DFT results

When the reaction Ir(CH3C(O)CC(CH3)O)(acac)2* → Ir(acac)2* + CH3C(O)CC(CH3)O* on Ir(211) (acac: acetylacetonate) is calculated with rev-vdW-DF2 (remark: the barrier may be too low, as DFT didn't follow the whole path), the Ir-O distance in the transition state (breaking bond) is 3.10 Å, the magnitude of the transition state's imaginary frequency (rigid slab) is 50 cm-1, the net Bader charge on the adsorbate in the transition state is -1.10 e and the zero-point correction to the forward barrier is -0.09 eV.